Computed values

r2SCAN with a full core hole run on InGaZnO4 (amorphous), O atom (neighbours Ga at 1.85 Å (which has 4 O), Ga at 1.93 Å (5 O), In at 2.09 Å (4 O)), non-defective cell, melt-quench realization 7, spectrum broadened by 1 eV, photon energies calibrated using the experimental ZnO peak (remark: not checked against measurements; a learned potential made the glass) finished: peak cross-section of the O K-edge absorption (1st of 2 peaks) = 1.07 Mb, peak cross-section of the O K-edge absorption (2nd of 2 peaks) = 0.39 Mb
PBE0-D3(BJ)//ωB97X-D3(BJ) run on dissociative electron attachment to gas-phase WF2Cl4 yielding F⁻ and WFCl4 (remark: not checked against measurements) finished: thermochemical threshold energy at 0 K = 0.64 eV